When CdSbP in C2 is calculated with r2SCAN+rVV10, the ρ_calc is 5.58 g/cm³, the energy relative to competing phases is 64 meV per atom and the atomization energy per atom is 2.60 eV per atom.